PtSn3O8 (space group P2/m), partner: Au(111), face: (1 0 0) / r2SCAN meta-GGA / work of adhesion at the interface with Au(111) calculated with the r2SCAN functional 0.37 J m-2 / ratio of work of adhesion to work of cohesion for the interface with Au(111) (DFT-r2SCAN) 0.21
SnTh4O6 (space group I4/mmm, tetragonal), partner: Au(111) / r2SCAN meta-GGA / work of adhesion at the interface with Au(111) calculated with the r2SCAN functional 1.49 J m-2